compound  symmetry  case  theory  remark  result  lab value
hexagonal Ga2TeSe  P6_3mc  two-dimensional crystal, number of layers: 2  SCAN  doubtful  conduction band minimum below the vacuum level 4.43 eV  -
2H-VS2  -  -  SevenNet-0 (machine-learned potential)  doubtful: it includes the strain energy of another functional's geometry  formation energy per atom -0.81 eV/atom  -
CdI2-type SnSe2  -  two-dimensional crystal, number of layers: 4  DFT-LDA  -  computed Eg^dir 0.727 eV  bulk SnSe2 (CdI2 type, P-3m1): smallest direct gap = 1.62 eV (single crystal, 300 K, forbidden direct transitions, optical absorption edge)
tetragonal Fe6PtPd  P4/mmm  Ru replacing Fe (Ru(Fe)) (next to 8 Fe and 4 Pt), x_Ru = 16.7%  GGA-PBEsol  -  a 3.717 angstrom; cell length c 7.187 angstrom; mean dopant–neighbour distance over the 12 closest atoms 2.602 angstrom; relative change in mean atomic volume 0.302 %  -
monoclinic Bi4SeS5  Pm  two-dimensional crystal, number of layers: 3  revPBE+D3(BJ)  doubtful  conduction band minimum below the vacuum level 4.95 eV  -
diamond-cubic Ge  Fd-3m  (110) slab, H-capped slab of thickness 4.0 Å  GGA-PBE  -  ionization potential (IP) 4.92 eV  -
rock-salt PbTe  Fm-3m  (001) slab, d_slab = 19.3 Å  HSE06 hybrid DFT  -  computed Eg 1.41 eV  bulk PbTe (Fm-3m): band gap = 0.29 eV (bulk)
monoclinic In5GaTe3Se3  Cm  two-dimensional crystal, 1-layer-thick film  PET-OMat-S+D3(BJ) (machine-learned potential)  -  formation energy per atom -0.31 eV/atom  -
Ag5Cl3IBr  Imm2  -  GGA-PBEsol  doubtful: the cell and its end members may not have kept one structure  ΔH_mix relative to Ag5Cl3I2 (Immm) and Ag5Cl3Br2 (Immm) 0.151 meV per atom  -
Lu2Pd2In  -  (100)-oriented slab, with a thickness of about 8 Å, orientation given in the ordered crystal's own axes  DFT-LDA  -  computed Eg 0.00 eV  -
cubic Li3NbTe4  P-43m  -  PBE+D2  -  volume 32.7 A^3/atom  -
monoclinic HfRu2IrO8  P2/m  -  rev-vdW-DF2  doubtful: it includes the strain energy of another functional's geometry  formation energy per atom -1.72 eV/atom  -
InAlSeTe  P3m1  sheet, 3 layers  rev-vdW-DF2  doubtful  conduction band minimum below the vacuum level 5.09 eV  -
rhombohedral Mg2Zn3S5  R3m  In replacing Mg (In(Mg)) (site 2 of 2), 1/8 substitution  PBE0  doubtful  computed width of the largest electronic gap close to EF 2.551 eV; total magnetization of the cell 0.500 Bohr magnetons; largest local spin magnetic moment μ_spin 0.100 Bohr magnetons  -
monoclinic Ga4TeSe3  P2/m  two-dimensional crystal, number of layers: 2  HSEsol  -  conduction band minimum below the vacuum level 4.01 eV  -
orthorhombic MgGeN2  Pna21  (100) surface, 8.2 Å film  GGA-PBE  -  conduction band minimum below the vacuum level 3.46 eV  -
rhombohedral Al2CTe  R3m  (11-20) slab, d_slab = 9.2 Å  HSE06@PBE  -  computed Eg 1.22 eV  -
AlB2-type YB2  P6/mmm  neutral H interstitial, 24-atom cell  WC  -  DOS near EF (about ±0.4 eV) 0.302 states/eV per atom  -
body-centered cubic Nb  -  -  optB86b-vdW  -  DOS near EF (about ±0.2 eV) 1.517 states/eV per atom; mean Fermi speed 5.613 10⁵ m/s  -
monoclinic Sn4SSe7  Pm  two-dimensional crystal, number of layers: 2  PBE+D3(BJ)  -  ⟨dNN⟩ 2.690 angstrom; out-of-plane distance between the outermost atoms 9.244 angstrom; mean interlayer spacing ⟨d⟩ 5.986 angstrom  -
orthorhombic TaWO4  Cmmm  Br replacing O (Br(O)) (next to 2 Ta and 1 W), x_Br = 6.25%  WC  -  DOS near EF (about ±0.4 eV) 0.469 states/eV per atom  -
trigonal MgCdZn2S4  P3m1  (11-20) slab, d_slab = 3.9 Å  PET-OMAD-S (machine-learned potential)  -  E_surf 0.39 J m-2  -
tetragonal LiFeO2  I4_1/amd  Co replacing Fe (Co(Fe)), 1/8 substitution  GGA-PBEsol  -  substitutional energy 0.34 eV  -
orthorhombic In2Al2P3As  Amm2  neutral As on the Al site (As(Al)) (next to 4 P), pure-element reservoirs, 32-atom supercell  GGA-PBEsol  doubtful: it includes the strain energy of another functional's geometry  defect formation enthalpy ΔHf 2.34 eV  -